DFT results

Compound	Space group	Functional	Vzz at the Ir nucleus [×10²¹ V/m²]	EFG asymmetry (Ir)
AlIr2Ca2	Immm, No. 71	r²SCAN	-34.5	0.27